First-principles data

## (110)-oriented B2 CsCl surface, d_slab = 23.0 Å
DFT-PBE results
ionization energy: 5.1 eV
lab value: CsCl (Pm-3m): ionisation energy = 7.71 eV (photoelectric threshold)

## (010)-oriented orthorhombic GeSi5 surface (Imm2), 5.8 Å thick hydrogen-passivated film
DFT (r2SCAN) results
ionization energy: 4.9 eV

## (100)-oriented tetragonal HfO2 surface (P42/nmc), d_slab = 3.5 Å
PBE+rVV10L results
ionization energy: 6.0 eV

## orthorhombic Ag2SO4 (Fddd), (010) surface, 5.7 Å film
DFT (LDA) results
ionization energy: 6.5 eV

## monoclinic BiSb3Se2Te4 (Cm), isolated sheet, 1-layer slab
PBE+D4 results
ionization energy: 5.0 eV

## Cu3In2AlO6 (C2/m), (100) surface, 14.3 Å film
DFT-PBE results
ionization energy: 5.7 eV

## (010)-oriented orthorhombic Ge2N2O surface (Cmc21), d_slab = 11.7 Å
DFT-PBE results
ionization energy: 6.6 eV

## CdO, (110)-oriented slab, around 14 angstroms thick, outermost cadmium swapped out for magnesium
SCAN results
ionization energy: 5.4 eV

## SnGeSe2 (Pmc21), sheet, 3 layers
r2SCAN+rVV10 results
remark: doubtful
ionization energy: 5.0 eV

## (001)-oriented monoclinic LaTaO4 surface, d_slab = 11.5 Å
DFT-PBE results
ionization energy: 5.6 eV

## Sn2SO, isolated sheet
r2SCAN+rVV10 results
remark: doubtful
ionization energy: 5.4 eV

## (10-10)-oriented wurtzite GeC surface, 5.6 Å thick hydrogen-passivated film
DFT-PBEsol results
ionization energy: 4.6 eV

## (11-20)-oriented ferroelectric LiNbO3 surface, d_slab = 10.1 Å
HSE06@PBE results
ionization energy: 8.1 eV

## GaSe, sheet
DFT-PBE results
ionization energy: 5.8 eV

## (010)-oriented orthorhombic BaZnF4 surface (Cmc21), d_slab = 14.6 Å
DFT (r2SCAN) results
ionization energy: 7.5 eV

## (11-20)-oriented trigonal ordered AlP0.5Sb0.5 surface (P3m1), d_slab = 8.2 Å
PBE+D3(BJ) results
ionization energy: 5.1 eV